First-principles data

Q: What does scalar-relativistic PBE0 give for an isolated Cl⁰–Hf⁰ atom pair (lowest electronic state found, classical scattering by the repulsive part of the potential, by centre-of-mass energy) (remark: not checked against measurements)?
A: The momentum-transfer cross section at 100 eV is 4.15 Å², the momentum-transfer cross section at 300 eV is 2.54 Å², the momentum-transfer cross section at 1000 eV is 1.34 Å² and the momentum-transfer cross section at 3000 eV is 0.692 Å².

Q: What does scalar-relativistic PBE0 give for an isolated Rb⁰–W⁰ atom pair (lowest electronic state found, classical scattering by the repulsive part of the potential, by centre-of-mass energy) (remark: not checked against measurements)?
A: The momentum-transfer cross section at 100 eV is 5.11 Å², the momentum-transfer cross section at 300 eV is 3.25 Å², the momentum-transfer cross section at 1000 eV is 1.83 Å² and the momentum-transfer cross section at 3000 eV is 1.01 Å².